Calculated properties

At the DFT-r2SCAN level, tetragonal Mg2ZnWN4 in I-42m shows a gap slope with pressure of 16.0 meV/GPa, a computed gap slope with log volume of -2.27 eV, a computed least direct gap slope with log volume of -2.35 eV and a hydrostatic bulk modulus of 142 GPa.
According to DFT-r2SCAN, PaReAl2 in P21/m has a states at Fermi level with spin-orbit coupling of 0.62 per eV per atom.
At the DFT-r2SCAN level, orthorhombic Zr2AlSi2 in Immm shows an absorption of a small sphere in water (400 to 700 nm) of 12 μm²/μm³ and an absorption of a small sphere in water (700 to 1350 nm) of 5.4 μm²/μm³.
At the DFT-r2SCAN level, tetragonal Ti4CuGa3 in P4/mmm shows a mean Bader charge (Ti) of 1.01 e, a mean Bader charge (Cu) of -1.13 e and a mean Bader charge (Ga) of -0.97 e.
At the r2SCAN+rVV10 level, Cs2AuI4 in P4/mmm shows an electron mass (in the ab plane) of 0.76 m_e and an electron mass (along c) of 19 m_e.
According to DFT-r2SCAN, monoclinic Cs4AmF10 in C2/m has a volume of 22.7 Å³/atom.
At the r2SCAN+rVV10 level, monoclinic MgZnInBr5 in C2/c shows a field gradient Vzz (Mg) of -1.23 ×10²¹ V/m², a field gradient's asymmetry (Mg) of 0.44, a quadrupole coupling size (Mg) of 5.94 MHz, a highest NQR line (Mg) of 1.72 MHz, a field gradient Vzz (Zn) of -1.28 ×10²¹ V/m² and a field gradient's asymmetry (Zn) of 0.16.
At the DFT-r2SCAN level, tetragonal Th2Zn in I4/mcm shows an electrons per atom (filled shells, Th 6d) of 3.2, a band centre from the Fermi level (filled shells, Th 6d) of -1.36 eV, an electrons per atom (filled shells, Th 5f) of 0.4, a band centre from the Fermi level (filled shells, Th 5f) of -0.80 eV, an electrons per atom (filled shells, Zn 3d) of 9.9 and a band centre from the Fermi level (filled shells, Zn 3d) of -7.16 eV.
According to r2SCAN+U, monoclinic Fr3CeF7 in Cm has a formation energy of -3.45 eV/atom.
According to r2SCAN+U, rhombohedral YNi2SbO6 in R3 has a bulk over shear modulus of 2.21, a longitudinal sound speed of 6.69 km/s, a transverse sound speed of 3.55 km/s, a mean sound speed of 3.97 km/s, a Debye temperature of 523 K and a minimum lattice thermal conductivity of 1.5 W/(m K).
According to DFT-r2SCAN, monoclinic La8Ga2Ge in C2/m has an electrons per atom (filled shells, La 5d) of 2.2, a band centre from the Fermi level (filled shells, La 5d) of -1.27 eV, an electrons per atom (filled shells, La 4f) of 0.1, a band centre from the Fermi level (filled shells, La 4f) of -0.90 eV, an electrons per atom (filled shells, Ga 4s) of 1.2 and a band centre from the Fermi level (filled shells, Ga 4s) of -5.83 eV.
At the r2SCAN+U level, trigonal YNiNpO6 in P-31c shows a field gradient Vzz (Y) of -2.83 ×10²¹ V/m², a field gradient's asymmetry (Y) of 0.00, a field gradient Vzz (Ni) of -0.82 ×10²¹ V/m², a field gradient's asymmetry (Ni) of 0.00, a quadrupole coupling size (Ni) of 3.23 MHz and a highest NQR line (Ni) of 1.61 MHz.
At the DFT-r2SCAN level, orthorhombic HfWCr in Imma shows a volume of 16.6 Å³/atom.
At the r2SCAN+U+rVV10 level, rhombohedral CsPb3Cu4Cl12 in R32 shows a nearest neighbours (Cu–Cl) of 2.19 Å, a nearest neighbours (Pb–Cl) of 2.79 Å and a nearest neighbours (Cs–Cl) of 3.42 Å.
According to r2SCAN+U, triclinic CeB2O4Br in P-1 has a field gradient Vzz (Br) of -9.20 ×10²¹ V/m², a field gradient's asymmetry (Br) of 0.80, a quadrupole coupling size (Br) of 68.7 MHz and a highest NQR line (Br) of 37.8 MHz.
At the DFT-r2SCAN level, tetragonal CoZn3 in I4/mmm shows a formation energy of -0.03 eV/atom.
At the r2SCAN+U level, LaUCl6 in P-6 shows a magnetic moment of 0.00 μB/atom.
At the DFT-r2SCAN level, orthorhombic CaAuZnGa2 in Imm2 shows a bulk modulus of 75 GPa.
According to r2SCAN+rVV10, monoclinic C2H11N9O8 in Cc has an electron density of states mass of 21 m_e, an effective density of conduction states at 300 K of 2.4e+21 per cm³, a distance to the next conduction band of 0.00 eV, a hole mass of 17 m_e, a hole density of states mass of 14 m_e and an effective density of valence states at 300 K of 1.4e+21 per cm³.
At the DFT-HSE06 level, orthorhombic K3Sm(BO3)2 in Pnma (remark: 4f levels left out) shows a computed band gap of 5.15 eV.
According to DFT-r2SCAN, rhombohedral Sc8As3Te4S in R-3m has a mean interband ε2 from 800 to 2500 nm of 7.8.
According to r2SCAN+U, triclinic Li5Cr2O8 in P-1 has a nearest neighbours (Cr–O) of 1.65 Å and a nearest neighbours (Li–O) of 1.92 Å.
According to r2SCAN+rVV10, C7H4CdN4O3 in P21/c has a mean Bader basin volume (Cd) of 16.4 Å³, a mean Bader basin volume (C) of 6.9 Å³, a mean Bader basin volume (O) of 17.0 Å³, a mean Bader basin volume (N) of 13.5 Å³ and a mean Bader basin volume (H) of 6.0 Å³.
At the r2SCAN+rVV10 level, trigonal Cs3Ag2MgBr9 in P-3m1 shows a computed band gap of 0.00 eV.